Simulation summary

Sc₄FeRu₃ [Im3̄m]; HSE06 (remark: doubtful); ΔE_f -0.54 eV atom⁻¹
ordered CdS₀.₇₅Se₀.₂₅ [I4/mmm], +2% [100] uniaxial strain, lateral dimensions fixed; r²SCAN; calculated E_g 0.41 eV
Sn₂Ge₃C [P3m1], under biaxial strain of +1.2% in the (101̄0) plane; MACE-MPA-0 (machine-learned potential) (remark: without LO-TO splitting); highest phonon wavenumber at q = 0 (without LO–TO splitting) 456 1/cm
V₃IrRh₂ [C2/m]; HSE06 (remark: without LO-TO splitting); highest phonon wavenumber at q = 0 (without LO–TO splitting) 261 1/cm
AuGeAs₂ [C2/m], under biaxial strain of +2% in the (100) plane; MACE-MPA-0 (machine-learned potential); average volume per atom 21.8 A^3/atom
Ca₃SSe₂ [P3̄m1], under 1 GPa pressure; MS2; calculated E_g 2.50 eV
CdHgZn₂S₄ [R3m]; PBEsol; average volume per atom 22.0 A^3/atom
Ag₂HgSnS₄ [I4̄2m], +1% [001] uniaxial strain; r²SCAN; mean transverse normal strain -0.430 %
ordered Cd₀.₅Hg₀.₅S [I4̄2d], under biaxial strain of +1% in the (100) plane; SevenNet-0+D3(BJ) (machine-learned potential) (remark: without LO-TO splitting); highest phonon wavenumber at q = 0 (without LO–TO splitting) 277 1/cm
Zn₄As₂IBr [I4̄], under biaxial strain of -1.6% in the (100) plane; HSE06; calculated E_g 2.20 eV
Ba₂ZnIn [P4/mmm]; PBEsol; bulk modulus B_0 25 GPa
Mn₂FeB₂ [Cmmm]; optB88-vdW (remark: doubtful: it includes the strain energy of another functional's geometry); ΔE_f -0.31 eV atom⁻¹